r2SCAN+rVV10 predicts that one H2S molecule on free-standing graphene with a six-atom hole (one ring) whose 6 rim atoms are replaced by N (at the transition state for passing through) (remark: the molecule can also react with the sheet) has a guest harmonic frequency ω (7th highest mode, fixed sheet) of 167 1/cm, a guest harmonic frequency ω (8th highest mode, fixed sheet) of 120 1/cm and an imaginary vibrational frequency along the pathway with the membrane atoms frozen of 187 1/cm.